Calculated properties

According to PBEsol ΔSCF on r2SCAN+rVV10 geometries, an N atom (bonded to H, C and Si, and to Si of the surface) of intact adsorbed SiH2(NHtBu)2 on clean CoSi$_2$(111) surface with Si–Co–Si trilayer termination (coverage 0.91 per nm²) (remark: not checked against measurements; at best metastable, as a reacted form is lower) has a core-level N 1s binding-energy shift (relative to N bonded to H, C and Si in gaseous SiH2(NHtBu)2, after adding the adsorbate-free surface's work function) of 0.78 eV.

At the ωB97M-V//ωB97X-D3(BJ) level, the gas-phase dissociation CF3COMe⁻ → CF3 + CH3CO⁻ (parent molecule: 1,1,1-trifluoroacetone) (remark: not checked against measurements) shows an energy change on dissociation at 0 K of 3.42 eV.